We ran DD-r²SCANH on LiTiO(PO4) [P21/c] and found that its computed band gap is 6.1 eV.

When Al2O3: α-Al2O3 with 1 N added and 3 O removed, in charge state +1, structure 61c7df is calculated with PBEsol, the energy change from the start is -0.24 eV.

We ran HSE06 on threefold F in HfO2, 2 nm on 1.205 nm of SiO2 with a dipole of +0.4 V and found that its E_b is 0.000 eV.

We ran RPBE on CrOCl [Pmmn] (compare: mixture) and found that its RPBE equilibrium volume is 19.86 A^3/atom, its E_form (GGA-RPBE) is -1.521 eV atom⁻¹ and its largest magnetic moment on any atom in GGA-RPBE is 2.46 μB. Experimentally, it has a formation enthalpy of -139 kcal/mol.